First-principles data

At the r2SCAN+rVV10 level, an I atom (bonded to Hf; one of 4 alike) of intact adsorbed HfI4 on α-cristobalite SiO2(101) with 4.9 single silanols per nm² (coverage 0.61 per nm²) shows an interatomic distance between bonded I and Hf atoms of 2.68 Å and a height h above the top non-H atom of the adsorbate-free slab of 1.9 Å.